crystal  space group  functional  R(450 nm) [%]  R(550 nm) [%]  R(633 nm) [%]  R(650 nm) [%]
CaNi$_4$AsP$_2$  P4/mmm, #123  r²SCAN  39  39  41  43